First-principles data

[PBE] Cs₂Ni₂PdSe₄ [C2/m, No. 12]: average distance d_avg from Ni to the 4 nearest atoms = 2.345 Å, average distance d_avg from Pd to the 4 nearest atoms = 2.496 Å
[PBE] NiPd₃Pt₂Si₃ [Amm2, No. 38]: average distance d_avg from Ni to the 4 nearest atoms = 2.371 Å
[PBEsol] La4CuNiO8 [Cmmm]: average distance d_avg from Ni to the 4 nearest atoms = 1.919 Å